DFT results

compound & method & surface energy σ [J m-2] \\
\hline
stannite CdCu$_{2}$SiTe$_{4}$(102) & DFT-r2SCAN & 0.38 \\